Relaxed structures from a DFT study of an ordered monolayer of the phosphonic acid C11H25O3P (R-PO(OH)2 → RPO3H* + ½ H2, R = undecyl) on bare Al(111)

They can include metastable forms, forms that only their symmetry keeps from distorting, and reference structures, such as a clean host or a free molecule. Many lattices were held, and may come from another functional. Learned potentials proposed many of the starting structures, and made any amorphous part.

A slab (12 Al, 11 C, 24 H, 3 O and 1 P atoms), relaxed in rev-vdW-DF2 with the first 6 atoms held:
51
Lattice="-4.2304 -2.4424 0 0 -4.8848 0 0 0 42" pbc="T T F"
Al -2.82 -3.257 1
Al 0 -3.257 1
Al -1.41 -0.814 1
Al -1.41 -4.071 3.303
Al -2.82 -1.628 3.303
Al 0 -1.628 3.303
Al -2.859 -4.866 5.729
Al -1.407 -2.487 5.704
Al -4.192 -2.428 5.71
Al -1.411 -5.698 7.893
Al -0.002 -3.283 8.259
Al -2.813 -3.246 8.272
O -4.072 -5.61 10.168
O -2.99 -3.284 10.267
H -1.906 -1.88 10.8
P -3.949 -4.289 10.93
O -1.193 -1.23 11.07
H -2.407 -4.98 12.587
C -3.434 -4.586 12.63
H -0.298 -4.008 12.711
H -3.398 -3.609 13.145
C -0.148 -3.116 13.346
H -1.145 -2.648 13.45
H -2.883 -6.475 14.616
C -3.87 -5.985 14.723
H -0.789 -0.488 14.799
H -3.694 -5.09 15.351
C -0.602 -4.487 15.438
H -1.585 -3.989 15.549
H -3.354 -2.998 16.699
C -0.108 -4.946 16.809
H -1.253 -1.895 16.87
H -4.16 -6.504 17.45
C -1.074 -1.01 17.512
H -2.058 -5.4 17.618
H -3.834 -4.407 18.784
H -1.73 -3.305 18.95
C -0.589 -1.469 18.886
H -0.413 -0.584 19.527
C -1.561 -2.415 19.586
H -2.548 -1.92 19.675
H -0.117 -3.367 20.891
H -2.251 -4.689 21.035
C -1.099 -2.863 20.972
H -0.929 -1.974 21.609
C -2.089 -3.794 21.666
H -3.071 -3.291 21.729
H -0.674 -4.749 23.027
C -1.641 -4.22 23.062
H -2.374 -4.892 23.537
H -1.513 -3.344 23.719

A slab (12 Al, 11 C, 24 H, 3 O and 1 P atoms), relaxed in rev-vdW-DF2 with the first 6 atoms held:
51
Lattice="-4.2304 -2.4424 0 0 -4.8848 0 0 0 42" pbc="T T F"
Al -2.82 -3.257 1
Al 0 -3.257 1
Al -1.41 -0.814 1
Al -1.41 -4.071 3.303
Al -2.82 -1.628 3.303
Al 0 -1.628 3.303
Al -2.786 -4.864 5.707
Al -1.448 -2.421 5.696
Al -0.003 -0.046 5.747
Al -0.004 -3.224 7.895
Al -1.426 -5.676 8.281
Al -2.794 -3.244 8.261
O -2.971 -3.332 10.171
O -1.295 -5.549 10.272
H -3.052 -5.789 10.808
P -4.176 -2.781 10.938
O -3.971 -6.082 11.081
C -4.182 -3.379 12.635
H -0.124 -2.023 12.59
H -2.02 -3.365 12.731
H -0.819 -0.481 13.146
C -2.873 -3.049 13.361
H -2.78 -1.952 13.467
H -2.835 -4.804 14.63
C -2.767 -3.704 14.738
H -0.607 -3.629 14.837
H -3.634 -3.409 15.36
C -1.473 -3.343 15.465
H -1.413 -2.242 15.571
H -1.4 -5.093 16.739
C -1.338 -3.992 16.842
H -3.408 -6.36 16.935
H -2.202 -3.703 17.472
C -0.043 -3.623 17.561
H -4.212 -4.964 17.657
C -4.138 -6.7 18.946
H -4.198 -2.917 18.854
H -1.98 -1.737 19.04
H -0.773 -3.961 19.57
C -2.845 -6.319 19.66
H -2.785 -5.215 19.737
H -2.757 -3.145 20.989
C -2.706 -2.04 21.057
H -0.55 -1.951 21.15
H -3.57 -6.622 21.678
H -1.362 -5.419 21.814
C -1.414 -1.637 21.764
H -1.319 -3.322 23.15
C -1.289 -2.219 23.171
H -0.344 -1.919 23.652
H -2.116 -1.879 23.814

A slab (12 Al, 11 C, 24 H, 3 O and 1 P atoms), relaxed in rev-vdW-DF2 with the first 6 atoms held:
51
Lattice="-4.2304 -2.4424 0 0 -4.8848 0 0 0 42" pbc="T T F"
Al -2.82 -3.257 1
Al 0 -3.257 1
Al -1.41 -0.814 1
Al -1.41 -4.071 3.303
Al -2.82 -1.628 3.303
Al 0 -1.628 3.303
Al -2.861 -4.871 5.716
Al -1.413 -2.492 5.7
Al -4.193 -2.425 5.754
Al -1.437 -0.844 7.899
Al -2.832 -3.29 8.279
Al -0.022 -3.251 8.293
O -4.092 -5.814 10.219
O -3.01 -3.258 10.254
H -1.93 -4.683 10.779
P -3.975 -7.158 10.939
O -1.221 -5.336 11.049
C -3.493 -2.081 12.664
H -2.508 -1.59 12.706
H -0.118 -1.595 13.043
H -0.005 -3.826 13.092
H -2.593 -3.979 13.232
C -3.522 -3.413 13.43
C -3.73 -3.226 14.935
H -0.412 -5.06 15.088
H -0.42 -2.717 15.159
H -2.897 -2.64 15.371
H -2.949 -5.125 15.638
C -3.892 -4.545 15.685
C -0.099 -1.934 17.14
H -1.033 -1.338 17.165
H -1.054 -3.866 17.266
H -3.577 -3.783 17.694
H -3.629 -6.285 17.883
C -0.34 -3.259 17.858
H -1.818 -2.507 19.245
C -0.881 -3.098 19.278
H -1.854 -5.024 19.365
H -0.17 -2.5 19.88
C -1.152 -4.426 19.978
H -0.214 -0.13 20.018
H -2.68 -6.213 21.445
C -1.716 -4.282 21.392
H -2.658 -3.699 21.356
H -1.017 -3.691 22.012
C -1.981 -5.625 22.069
H -1.04 -1.32 22.093
C -2.538 -5.496 23.485
H -3.493 -4.942 23.489
H -2.721 -1.599 23.938
H -1.838 -4.95 24.139

A slab (12 Al, 11 C, 24 H, 3 O and 1 P atoms), relaxed in rev-vdW-DF2 with the first 6 atoms held:
51
Lattice="-4.2304 -2.4424 0 0 -4.8848 0 0 0 42" pbc="T T F"
Al -2.82 -3.257 1
Al 0 -3.257 1
Al -1.41 -0.814 1
Al -1.41 -4.071 3.303
Al -2.82 -1.628 3.303
Al 0 -1.628 3.303
Al -2.863 -4.863 5.745
Al -1.412 -2.485 5.697
Al -4.196 -2.424 5.707
Al -1.388 -0.831 7.895
Al -4.224 -5.72 8.271
Al -2.803 -3.237 8.284
O -2.961 -3.358 10.203
O -4.054 -5.681 10.256
H -0.902 -4.676 10.787
P -3.088 -4.695 10.935
O -1.616 -5.323 11.059
C -3.601 -4.477 12.65
H -0.382 -1.599 12.642
H -3.682 -5.496 13.072
H -2.577 -2.612 13.084
H -1.594 -4.058 13.328
C -2.611 -3.647 13.472
C -2.926 -3.656 14.968
H -3.901 -3.167 15.162
H -3.046 -4.708 15.294
H -0.85 -3.404 15.471
H -1.793 -1.918 15.619
C -1.828 -3.009 15.811
C -1.958 -3.278 17.31
H -2.05 -4.371 17.465
H -4.064 -5.564 17.624
H -2.895 -2.837 17.701
C -0.763 -2.768 18.113
H -0.724 -1.661 18.067
H -0.824 -4.332 19.599
C -0.752 -3.227 19.571
H -2.836 -5.573 19.763
H -1.653 -2.851 20.093
C -3.729 -5.232 20.324
H -3.673 -4.126 20.335
H -3.718 -6.867 21.744
C -3.651 -5.761 21.757
H -1.499 -5.689 21.902
H -0.3 -2.97 22.332
C -2.375 -5.343 22.483
H -2.311 -4.24 22.495
C -2.291 -5.879 23.911
H -2.327 -2.097 23.925
H -1.356 -5.569 24.407
H -3.133 -5.513 24.522

A slab (28 Al, 22 C, 48 H, 6 O and 2 P atoms), relaxed in rev-vdW-DF2 with the first 14 atoms held:
106
Lattice="-9.8709 -2.4424 0 0 -4.8848 0 0 0 42" pbc="T T F"
Al -7.051 -5.699 1
Al -4.23 -5.699 1
Al -8.461 -3.257 1
Al -5.641 -3.257 1
Al -2.82 -3.257 1
Al 0 -3.257 1
Al -1.41 -0.814 1
Al -8.461 -6.513 3.303
Al -7.051 -4.071 3.303
Al -4.23 -4.071 3.303
Al -1.41 -4.071 3.303
Al -5.641 -1.628 3.303
Al -2.82 -1.628 3.303
Al 0 -1.628 3.303
Al -8.416 -4.857 5.594
Al -5.638 -4.922 5.641
Al -9.852 -2.469 5.571
Al -1.442 -2.481 5.584
Al -4.221 -2.426 5.637
Al -2.872 -4.862 5.657
Al -7.068 -2.416 5.681
Al -9.833 -5.737 7.8
Al -1.431 -0.893 7.824
Al -5.599 -3.304 7.904
Al -8.516 -3.312 8.154
Al -4.21 -5.777 8.284
Al -7.025 -5.722 8.276
Al -2.71 -3.307 8.341
O -8.691 -3.083 10.034
O -7.122 -5.922 10.24
O -4.182 -5.533 10.181
O -2.536 -3.552 10.313
P -7.749 -2.27 10.925
P -3.122 -4.805 11.014
H -6.693 -4.18 11.021
H -2.116 -1.872 10.983
O -1.968 -0.966 11.379
O -6.621 -3.283 11.454
H -9.437 -5.938 11.984
H -4.559 -3.507 12.334
C -8.62 -6.571 12.381
H -5.102 -6.039 12.64
C -3.824 -4.29 12.584
H -9.729 -3.521 12.621
H -7.943 -5.904 12.946
H -3.026 -3.815 13.182
C -4.494 -5.442 13.346
C -9.178 -2.81 13.258
H -8.343 -3.367 13.724
H -3.72 -1.241 13.743
H -1.043 -4.126 13.855
H -6.187 -4.31 14.052
C -0.248 -4.725 14.339
C -5.39 -4.947 14.482
H -1.405 -1.657 14.48
H -6.537 -1.895 14.598
H -9.578 -6.469 15.006
H -4.812 -4.29 15.161
C -0.886 -0.955 15.163
C -6.016 -6.086 15.286
H -2.67 -4.751 15.718
H -0.092 -1.548 15.66
H -5.216 -1.8 15.762
H -7.803 -5.018 15.867
C -1.869 -5.331 16.215
C -6.996 -5.602 16.353
H -3.009 -2.28 16.37
H -8.114 -2.565 16.496
H -1.356 -4.618 16.887
H -6.484 -4.892 17.033
C -2.495 -1.566 17.045
C -7.612 -6.733 17.174
H -1.691 -2.149 17.538
H -4.28 -5.367 17.617
H -9.412 -5.666 17.724
H -6.806 -2.421 17.671
C -3.475 -1.068 18.104
C -8.608 -6.244 18.223
H -4.622 -2.896 18.25
H -9.743 -3.195 18.367
H -2.957 -5.245 18.779
H -8.105 -5.528 18.903
C -4.095 -2.195 18.928
C -9.226 -2.489 19.044
H -3.289 -2.79 19.401
H -5.846 -5.966 19.543
H -8.42 -3.072 19.528
H -1.153 -3.877 19.629
C -5.058 -1.705 20.008
C -0.332 -4.443 20.112
H -6.255 -3.5 20.099
H -1.443 -1.402 20.293
H -4.516 -5.923 20.705
H -9.692 -6.162 20.776
C -5.712 -2.837 20.798
C -0.922 -0.688 20.956
H -4.925 -3.465 21.255
H -0.097 -1.257 21.424
H -7.451 -6.578 21.455
H -2.706 -4.492 21.593
C -6.663 -2.335 21.884
C -1.88 -5.074 22.036
H -7.157 -3.168 22.41
H -6.123 -1.736 22.636
H -2.322 -1.022 22.604
H -1.361 -4.415 22.752

A slab (28 Al, 22 C, 48 H, 6 O and 2 P atoms), relaxed in rev-vdW-DF2 with the first 14 atoms held:
106
Lattice="-9.8709 -2.4424 0 0 -4.8848 0 0 0 42" pbc="T T F"
Al -7.051 -5.699 1
Al -4.23 -5.699 1
Al -8.461 -3.257 1
Al -5.641 -3.257 1
Al -2.82 -3.257 1
Al 0 -3.257 1
Al -1.41 -0.814 1
Al -8.461 -6.513 3.303
Al -7.051 -4.071 3.303
Al -4.23 -4.071 3.303
Al -1.41 -4.071 3.303
Al -5.641 -1.628 3.303
Al -2.82 -1.628 3.303
Al 0 -1.628 3.303
Al -8.47 -4.91 5.634
Al -5.663 -4.923 5.608
Al -2.861 -4.863 5.606
Al -0.01 -4.864 5.592
Al -7.062 -2.421 5.606
Al -4.199 -2.422 5.603
Al -1.398 -2.485 5.653
Al -5.638 -3.283 7.802
Al -1.436 -0.77 7.834
Al -8.497 -3.236 7.902
Al -4.239 -5.691 8.15
Al -7.109 -5.722 8.222
Al -2.834 -3.265 8.188
Al -0.011 -3.217 8.355
O -6.901 -5.941 10.091
O -4.352 -5.649 10.179
O -2.788 -3.353 10.207
O -0.258 -2.951 10.232
H -4.435 -3.223 10.671
P -5.61 -6.265 10.837
H -2.781 -0.929 10.808
O -5.374 -2.96 10.931
P -1.58 -2.756 10.975
O -1.914 -1.219 11.238
H -0.911 -4.424 12.508
H -7.299 -2.565 12.5
C -5.87 -5.798 12.551
H -5.937 -4.701 12.625
C -1.376 -3.434 12.633
H -8.024 -5.881 12.814
H -3.43 -4.079 12.879
C -7.147 -6.506 13.056
H -0.639 -2.774 13.13
H -4.983 -1.249 13.118
C -2.662 -3.54 13.462
H -3.069 -2.529 13.66
H -8.322 -3.719 14.323
C -7.099 -1.956 14.544
H -1.98 -5.268 14.555
C -2.426 -4.279 14.784
H -6.153 -2.494 14.758
H -9.223 -2.287 14.838
H -4.474 -4.951 14.991
C -8.27 -2.831 14.986
H -7.068 -5.913 15.149
H -1.67 -3.735 15.384
C -3.691 -4.487 15.621
H -4.099 -3.507 15.939
H -9.311 -5.107 16.188
C -8.161 -3.293 16.437
H -2.966 -1.427 16.522
H -7.189 -3.806 16.583
H -0.393 -1.275 16.726
C -3.451 -5.37 16.849
H -5.445 -6.202 16.945
C -9.29 -4.228 16.863
H -8.141 -2.41 17.106
H -2.726 -4.876 17.525
C -4.722 -5.715 17.628
H -5.212 -4.784 17.976
H -0.436 -4.081 18.068
C -9.167 -4.702 18.31
H -8.193 -5.212 18.448
H -3.93 -2.657 18.473
H -1.398 -2.687 18.576
C -0.426 -3.196 18.734
C -4.464 -1.751 18.823
H -6.411 -2.694 18.859
H -9.146 -3.822 18.983
H -3.777 -1.25 19.532
C -5.733 -2.174 19.563
H -6.281 -6.157 19.902
H -1.473 -0.587 19.926
C -0.331 -3.659 20.188
H -9.235 -6.617 20.35
H -2.439 -4.07 20.403
H -4.896 -3.975 20.423
C -1.478 -4.587 20.59
H -7.38 -4.068 20.778
C -5.458 -3.082 20.762
H -0.322 -2.776 20.856
C -6.723 -3.536 21.492
H -4.79 -2.559 21.475
H -7.291 -2.647 21.826
C -1.413 -5.036 22.049
H -2.242 -0.832 22.302
H -0.468 -0.679 22.26
H -5.861 -5.332 22.38
C -6.426 -4.437 22.69
H -1.47 -4.172 22.732
H -7.35 -4.778 23.184
H -5.819 -3.908 23.442

A slab (28 Al, 22 C, 48 H, 6 O and 2 P atoms), relaxed in rev-vdW-DF2 with the first 14 atoms held:
106
Lattice="-5.6405 -4.8848 0 1.4101 -7.3272 0 0 0 42" pbc="T T F"
Al -4.23 -10.584 1
Al -2.82 -8.141 1
Al 0 -8.141 1
Al -4.23 -5.699 1
Al -1.41 -5.699 1
Al -2.82 -3.257 1
Al 0 -3.257 1
Al -4.23 -8.956 3.303
Al -1.41 -8.956 3.303
Al -2.82 -6.513 3.303
Al 0 -6.513 3.303
Al -4.23 -4.071 3.303
Al -1.41 -4.071 3.303
Al 0 -1.628 3.303
Al -2.816 -9.758 5.607
Al -4.242 -7.388 5.638
Al 1.374 -7.346 5.584
Al -2.806 -4.906 5.621
Al -0.051 -4.879 5.628
Al -1.434 -7.338 5.724
Al -1.393 -2.447 5.66
Al -4.232 -10.566 7.841
Al -4.193 -5.74 7.832
Al -2.808 -3.316 7.944
Al 0.024 -8.18 8.052
Al -1.386 -5.673 8.316
Al -2.804 -8.247 8.355
Al -0.001 -3.265 8.366
O -0.049 -8.161 9.927
O -2.955 -8.211 10.329
O 0.154 -3.017 10.289
O -1.196 -5.883 10.354
H -2.931 -5.762 10.744
P -0.199 -6.956 10.845
O -3.903 -5.933 10.942
H -5.075 -4.456 10.866
O -4.406 -11.124 10.962
P -4.175 -7.545 10.975
H -1.857 -9.278 12.032
H -1.56 -2.338 12.101
C -0.589 -7.575 12.506
C -0.935 -9.07 12.599
C -4.334 -7.767 12.768
H -1.395 -6.947 12.926
H -0.136 -4.481 12.858
H -4.104 -9.902 12.976
H 0.304 -7.364 13.12
H -5.04 -6.967 13.066
H -3.361 -7.481 13.205
C -4.798 -9.115 13.309
H -3.877 -3.807 13.742
H -2.181 -4.292 13.799
C -1.089 -9.488 14.061
C -2.922 -3.616 14.269
H -1.83 -8.829 14.557
H -1.547 -1.979 14.6
C 0.74 -4.25 14.838
H -0.688 -5.862 14.926
H 0.997 -6.385 14.951
H 0.031 -3.473 15.182
H -3.921 -8.866 15.278
C 0.303 -5.62 15.353
H -2.859 -6.108 15.603
H -4.535 -5.545 15.598
C -3.069 -3.951 15.754
C -3.545 -5.37 16.065
H -2.361 -10.558 16.216
H -2.099 -3.779 16.259
H 0.42 -7.935 16.768
H -1.244 -7.357 16.796
C 0.235 -5.786 16.869
C -0.246 -7.189 17.246
H -4.41 -10.482 17.314
H -0.441 -5.026 17.305
H -3.487 -7.781 17.502
H -5.143 -7.173 17.544
C -3.632 -5.621 17.571
C -4.132 -7.009 17.966
H -2.634 -5.454 18.02
H -4.291 -4.856 18.026
H -1.613 -2.303 18.48
H -1.849 -9.006 18.553
C -0.323 -7.488 18.743
C -0.847 -8.902 19.011
H 0.677 -7.366 19.201
H -0.977 -6.746 19.241
H -4.081 -9.378 19.418
C -4.169 -7.221 19.481
H -0.076 -3.843 19.491
C -4.697 -8.594 19.895
H -3.152 -7.078 19.895
H -4.793 -6.433 19.945
H -2.247 -4.095 20.147
H -3.886 -3.451 20.236
C -0.928 -9.29 20.487
C -2.883 -3.378 20.699
H -1.335 -1.881 20.946
H -1.565 -8.563 21.026
C -4.711 -8.806 21.408
H 0.534 -4.914 21.676
H -3.697 -8.724 21.83
H 0.305 -3.165 21.91
C -2.968 -3.795 22.167
H -3.37 -4.816 22.27
H -1.975 -3.776 22.644
H -2.214 -10.446 22.737

A slab (28 Al, 22 C, 48 H, 6 O and 2 P atoms), relaxed in rev-vdW-DF2 with the first 14 atoms held:
106
Lattice="-9.8709 -2.4424 0 0 -4.8848 0 0 0 42" pbc="T T F"
Al -7.051 -5.699 1
Al -4.23 -5.699 1
Al -8.461 -3.257 1
Al -5.641 -3.257 1
Al -2.82 -3.257 1
Al 0 -3.257 1
Al -1.41 -0.814 1
Al -8.461 -6.513 3.303
Al -7.051 -4.071 3.303
Al -4.23 -4.071 3.303
Al -1.41 -4.071 3.303
Al -5.641 -1.628 3.303
Al -2.82 -1.628 3.303
Al 0 -1.628 3.303
Al -8.458 -4.91 5.607
Al -5.666 -4.906 5.596
Al -2.8 -4.864 5.621
Al -4.205 -2.467 5.609
Al -7.058 -2.416 5.604
Al -0.03 -0.026 5.627
Al -1.437 -2.413 5.713
Al -9.846 -5.781 7.924
Al -4.257 -5.722 7.86
Al -8.428 -3.285 7.903
Al -5.691 -3.26 7.88
Al -2.844 -3.355 8.231
Al -1.332 -0.856 8.372
Al -7.066 -5.711 8.523
O -3.032 -3.148 10.078
O -1.288 -1.29 10.172
O -7.099 -5.52 10.354
H -4.567 -3.667 10.691
O -5.541 -3.561 10.925
P -2.402 -2.019 10.977
O -3.44 -1.014 11.44
P -6.425 -4.742 11.498
H -8.139 -3.158 11.884
H -4.603 -5.902 12.008
H -0.768 -3.409 11.963
O -5.604 -5.652 12.434
C -1.658 -2.893 12.371
C -7.662 -3.937 12.51
H -8.436 -4.695 12.727
H -2.373 -3.688 12.655
H -0.775 -1.098 13.228
H -6.267 -2.639 13.532
C -1.309 -2.003 13.574
C -7.064 -3.35 13.799
H -3.235 -1.034 13.796
H -8.664 -6.795 14.04
H -0.595 -2.551 14.218
H -6.592 -4.161 14.381
C -2.515 -1.586 14.421
C -8.106 -2.64 14.662
H -3.045 -2.492 14.777
H -8.857 -3.37 15.017
H -1.504 -4.752 15.263
H -6.816 -6.007 15.512
C -2.127 -0.715 15.615
H -3.927 -4.404 15.701
C -7.507 -1.91 15.865
H -9.259 -5.559 16.137
H -1.483 -1.293 16.308
C -3.329 -5.046 16.379
H -6.888 -2.613 16.457
H -3.999 -0.992 16.674
C -8.588 -6.185 16.758
H -9.226 -6.996 17.16
H -2.188 -3.475 17.336
H -7.454 -4.502 17.515
C -2.924 -4.253 17.62
H -4.571 -2.85 17.686
C -8.061 -5.338 17.915
H -0.024 -1.775 18.143
H -2.391 -4.929 18.32
C -4.091 -3.592 18.353
H -7.373 -5.942 18.539
H -4.869 -4.348 18.573
C -9.189 -4.783 18.785
H -9.775 -5.625 19.202
H -2.825 -2.214 19.441
H -8.144 -3.029 19.506
C -3.659 -2.913 19.652
H -5.15 -1.347 19.704
C -8.718 -3.88 19.923
H -0.705 -0.348 20.125
H -3.244 -3.679 20.337
C -4.779 -2.156 20.364
H -5.641 -2.833 20.525
H -8.01 -4.437 20.568
C -0.001 -0.906 20.774
H -0.578 -1.759 21.182
H -8.852 -6.478 21.515
H -3.457 -0.918 21.541
H -5.775 -4.799 21.748
C -4.344 -1.559 21.703
C -9.426 -2.446 21.924
H -1.434 -3.8 22.134
C -5.447 -5.636 22.386
H -4.012 -2.376 22.371
H -6.331 -6.264 22.588
H -8.723 -3.003 22.572
C -0.726 -4.37 22.759
H -1.286 -0.319 23.214
H -5.108 -5.214 23.345
H -0.388 -3.708 23.572

A slab (28 Al, 22 C, 48 H, 6 O and 2 P atoms), relaxed in rev-vdW-DF2 with the first 14 atoms held:
106
Lattice="-9.8709 -2.4424 0 0 -4.8848 0 0 0 42" pbc="T T F"
Al -7.051 -5.699 1
Al -4.23 -5.699 1
Al -8.461 -3.257 1
Al -5.641 -3.257 1
Al -2.82 -3.257 1
Al 0 -3.257 1
Al -1.41 -0.814 1
Al -8.461 -6.513 3.303
Al -7.051 -4.071 3.303
Al -4.23 -4.071 3.303
Al -1.41 -4.071 3.303
Al -5.641 -1.628 3.303
Al -2.82 -1.628 3.303
Al 0 -1.628 3.303
Al -8.465 -4.853 5.59
Al -5.612 -4.873 5.622
Al -2.86 -4.868 5.615
Al -9.846 -2.456 5.607
Al -7.042 -2.469 5.606
Al -1.456 -2.467 5.587
Al -4.241 -2.429 5.764
Al -1.433 -0.849 7.844
Al -7.092 -5.699 7.861
Al -0.01 -3.251 7.861
Al -5.712 -3.321 8.141
Al -4.24 -5.698 8.201
Al -8.515 -3.253 8.167
Al -2.728 -3.33 8.258
O -5.508 -3.283 10.131
O -8.7 -3.016 10.063
O -4.299 -1.063 10.105
O -2.936 -3.223 10.152
P -4.221 -2.512 10.63
H -6.374 -4.216 10.907
P -8.336 -3.482 11.446
O -7.198 -4.589 11.462
H -0.137 -2.652 11.693
H -7.572 -6.314 11.842
H -0.684 -1.056 12.208
C -9.719 -4.217 12.306
O -7.845 -2.256 12.334
C -4.294 -2.47 12.426
H -4.912 -4.552 12.478
H -5.192 -1.869 12.651
H -3.429 -1.881 12.779
C -4.396 -3.832 13.13
H -3.385 -4.246 13.295
H -0.893 -3.887 13.62
C -9.472 -4.613 13.77
H -8.533 -5.186 13.856
H -1.698 -2.442 14.242
H -6.116 -3.195 14.255
C -0.755 -3.022 14.299
H -6.038 -5.688 14.421
H -9.347 -3.704 14.387
C -5.16 -3.717 14.452
C -5.466 -5.052 15.123
H -4.601 -3.066 15.153
H -4.525 -5.596 15.334
H -1.816 -5.274 15.467
C -0.562 -3.533 15.725
H -9.48 -6.538 15.791
H -2.668 -3.859 16.091
C -1.719 -4.425 16.173
H -7.201 -4.339 16.195
C -6.269 -4.895 16.415
H -0.459 -2.676 16.421
H -7.193 -1.964 16.375
C -6.623 -6.22 17.085
H -5.704 -4.262 17.127
H -5.694 -1.896 17.304
H -2.841 -1.819 17.294
C -1.583 -4.967 17.594
H -0.636 -0.651 17.685
H -3.698 -5.287 17.913
C -2.754 -0.974 18.006
H -8.358 -5.489 18.151
H -1.497 -4.122 18.305
H -8.345 -3.118 18.344
C -7.427 -6.048 18.373
H -6.858 -5.413 19.079
H -3.91 -3.243 19.145
C -7.783 -2.482 19.054
H -6.854 -3.038 19.283
C -2.631 -1.519 19.428
H -1.691 -2.096 19.518
H -4.746 -1.818 19.775
C -3.805 -2.398 19.854
H -9.533 -6.643 20.101
H -2.533 -0.672 20.135
H -9.483 -4.275 20.284
C -8.601 -2.309 20.333
H -8.042 -6.556 21.045
H -4.987 -4.661 20.998
C -8.958 -3.63 21.01
H -8.028 -4.168 21.272
H -2.725 -3.523 21.349
C -3.666 -2.945 21.275
C -4.848 -3.817 21.696
H -5.785 -3.234 21.699
H -3.557 -2.1 21.98
H -0.896 -0.502 22.017
C -9.819 -3.454 22.259
H -4.71 -4.234 22.705
H -0.198 -1.981 22.719
H -9.299 -2.846 23.018

A slab (16 Al, 11 C, 24 H, 3 O and 1 P atoms), relaxed in rev-vdW-DF2 with the first 8 atoms held:
55
Lattice="-5.6405 0 0 0 -4.8848 0 0 0 42" pbc="T T F"
Al -2.82 -3.257 1
Al 0 -3.257 1
Al -4.23 -0.814 1
Al -1.41 -0.814 1
Al -4.23 -4.071 3.303
Al -1.41 -4.071 3.303
Al -2.82 -1.628 3.303
Al 0 -1.628 3.303
Al -4.215 -2.465 5.643
Al -0.015 -0.014 5.635
Al -2.779 -4.844 5.707
Al -1.447 -2.405 5.668
Al -0.047 -3.284 7.886
Al -4.216 -0.865 7.874
Al -2.881 -3.276 8.278
Al -1.362 -0.855 8.253
O -2.944 -3.489 10.247
O -1.347 -0.633 10.156
P -2.425 -4.769 10.949
H -3.48 -1.808 10.903
O -3.64 -0.882 11.24
H -0.806 -2.493 11.93
H -5.384 -3.868 12.251
C -1.84 -4.302 12.58
C -0.644 -3.342 12.619
H -2.715 -3.848 13.083
H -1.62 -0.351 13.128
H -5.001 -1.023 13.523
H -3.957 -2.374 13.932
C -0.432 -2.833 14.049
C -4.899 -1.871 14.225
H -1.361 -2.329 14.385
H -0.306 -3.696 14.732
H -3.698 -4.427 15.171
H -2.658 -0.907 15.587
C -4.774 -1.354 15.659
H -0.075 -0.844 15.944
C -3.601 -0.398 15.867
H -4.68 -2.211 16.354
H -2.392 -2.957 16.777
H -1.363 -4.327 17.199
C -3.48 -4.754 17.297
C -2.297 -3.804 17.485
H -4.419 -4.235 17.575
H -3.388 -0.72 18
H -1.037 -1.491 18.358
H -0.029 -2.877 18.772
C -2.149 -3.262 18.907
C -0.945 -2.333 19.069
H -3.073 -2.722 19.196
H -2.058 -4.107 19.615
C -0.777 -1.797 20.49
H -5.561 -1.107 20.563
H -1.677 -1.251 20.818
H -0.61 -2.617 21.206

A slab (16 Al, 11 C, 24 H, 3 O and 1 P atoms), relaxed in rev-vdW-DF2 with the first 8 atoms held:
55
Lattice="2.8203 4.8848 0 -2.8203 4.8848 0 0 0 42" pbc="T T F"
Al 0 1.628 1
Al -1.41 4.071 1
Al 1.41 4.071 1
Al 0 6.513 1
Al 0 3.257 3.303
Al -1.41 5.699 3.303
Al 1.41 5.699 3.303
Al 0 8.141 3.303
Al 1.397 7.327 5.649
Al 0.03 4.906 5.718
Al 2.81 4.877 5.65
Al -1.393 7.338 5.675
Al -0.042 1.611 7.927
Al -1.459 4.044 7.921
Al 1.4 4.041 8.356
Al -0.042 6.524 8.389
O 1.317 4.164 10.241
O 0.001 6.36 10.28
H -1.449 3.944 10.829
P 0.405 5.094 11.056
O -0.893 4.298 11.568
H 2.005 6.29 12.242
C 1.234 5.566 12.571
H -0.37 8.662 12.627
H 0.517 6.126 13.198
C 1.89 4.409 13.337
H 1.113 3.766 13.79
H -2.116 5.674 13.953
H -1.371 3.316 14.276
C 0.025 0.044 14.414
C -1.951 3.834 15.064
H 2.272 5.473 15.19
H 0.207 7.955 15.519
H -0.348 5.156 15.672
H 0.486 2.799 15.968
C -0.991 4.374 16.127
C -0.106 3.3 16.759
H -1.572 4.886 16.919
H -0.748 2.512 17.202
H 1.484 4.63 17.385
H -0.511 7.148 17.679
C 0.84 3.845 17.831
C -1.097 7.657 18.47
H 0.247 4.352 18.616
H 1.08 1.99 18.921
H -2.328 4.108 19.086
H 1.326 6.626 19.33
C -0.141 8.2 19.533
C 0.759 7.122 20.14
H 2.099 3.807 20.337
H 0.126 6.334 20.593
H -0.447 3.569 20.757
C -1.09 2.782 21.187
H -0.432 1.992 21.582
H -1.632 3.226 22.039

A slab (16 Al, 11 C, 24 H, 3 O and 1 P atoms), relaxed in rev-vdW-DF2 with the first 8 atoms held:
55
Lattice="-5.6405 0 0 0 -4.8848 0 0 0 42" pbc="T T F"
Al -2.82 -3.257 1
Al 0 -3.257 1
Al -4.23 -0.814 1
Al -1.41 -0.814 1
Al -4.23 -4.071 3.303
Al -1.41 -4.071 3.303
Al -2.82 -1.628 3.303
Al 0 -1.628 3.303
Al -1.425 -2.461 5.64
Al -5.626 -0.015 5.637
Al -2.858 -4.842 5.711
Al -4.194 -2.407 5.656
Al -5.598 -3.28 7.871
Al -1.43 -0.87 7.886
Al -4.265 -0.861 8.19
Al -2.743 -3.279 8.331
O -4.359 -0.639 10.07
O -2.744 -3.514 10.298
P -3.405 -4.739 10.977
H -2.372 -1.777 11.078
O -2.298 -0.881 11.511
H -5.025 -3.416 12.019
C -4.307 -4.159 12.417
H -5.59 -1.008 12.416
H -3.608 -3.613 13.079
C -5.043 -0.398 13.154
H -4.309 -1.06 13.648
H -1.098 -4.054 13.676
H -1.716 -1.57 14.053
C -0.403 -4.753 14.181
C -1.206 -0.987 14.844
H -5.516 -4.157 14.953
H -0.515 -1.69 15.348
H -2.919 -4.65 15.355
H -3.585 -2.174 15.672
C -2.24 -0.487 15.85
C -3.065 -1.612 16.475
H -1.73 -4.802 16.653
H -2.385 -2.341 16.957
H -4.773 -0.396 17.015
H -5.441 -2.808 17.318
C -4.092 -1.125 17.496
C -4.915 -2.251 18.12
H -3.571 -0.564 18.297
H -4.236 -2.983 18.598
H -0.965 -1.018 18.671
H -1.661 -3.422 18.95
C -0.294 -1.76 19.146
C -1.134 -2.88 19.759
H -5.407 -1.216 19.954
H -0.462 -3.622 20.23
H -2.831 -1.637 20.338
C -2.146 -2.376 20.786
H -2.759 -3.198 21.192
H -1.639 -1.886 21.634
